Computed values

[hybrid DFT (HSE06)] c-Si, Fe(i)-In(Si), charge +1, spin 2, about Cs symmetry, nucleus: Si with 4 Si at 2.34 to 2.40 Å and 1 Fe at 2.84 Å, 2.84 Å from the atom with the most spin, mean of 2 alike (remark: the isotropic part lacks core polarization): Fermi-contact hyperfine coupling a for silicon-29 = -4.03 MHz, ²⁹Si anisotropic HFCC A_aniso (A∥ = A_iso + 2A_aniso) = -0.64 MHz
[r2SCAN on HSE06 geometries] 4H-SiC [P63mc], Ge on Si's site next to a vacancy of C, 4H polytype, charge -1, spin 1/2, on the hexagonal site of C and the hexagonal site of Si, about C1 symmetry, nucleus: Si with 3 C at 1.88 to 1.91 Å, with the most spin (remark: the isotropic part lacks core polarization): Fermi-contact hyperfine coupling a for silicon-29 = -468 MHz, ²⁹Si anisotropic HFCC A_aniso (A∥ = A_iso + 2A_aniso) = -45.2 MHz
[hybrid DFT (HSE06)] beta-Si3N4, Fe(Si), charge -1, spin 5/2, about Cs symmetry, nucleus: Si with 4 N at 1.69 to 1.75 Å, 3.11 Å from the atom with the most spin, mean of 2 alike (remark: the isotropic part lacks core polarization): Fermi-contact hyperfine coupling a for silicon-29 = -2.10 MHz, ²⁹Si anisotropic HFCC A_aniso (A∥ = A_iso + 2A_aniso) = -0.52 MHz
[DD-PBE0 on HSE06 geometries] α-quartz SiO2 [P3221], Cr on Si's site, charge 0, spin 1, about C2 symmetry, nucleus: Si with 4 O at 1.61 to 1.62 Å, 3.13 Å from the atom with the most spin, mean of 2 alike, the lower in isotropic coupling's size of 2 such (remark: the isotropic part lacks core polarization): Fermi-contact hyperfine coupling a for silicon-29 = -3.31 MHz, ²⁹Si anisotropic HFCC A_aniso (A∥ = A_iso + 2A_aniso) = -0.78 MHz
[DD-PBE0 on HSE06 geometries] Si2N2O [Cmc21], Ti on Si's site, charge -1, spin 1/2, about C1 symmetry, nucleus: Si with 1 O at 1.63 Å and 3 N at 1.67 to 1.74 Å, 3.23 Å from the atom with the most spin (remark: the isotropic part lacks core polarization): Fermi-contact hyperfine coupling a for silicon-29 = -29.0 MHz, ²⁹Si anisotropic HFCC A_aniso (A∥ = A_iso + 2A_aniso) = -1.43 MHz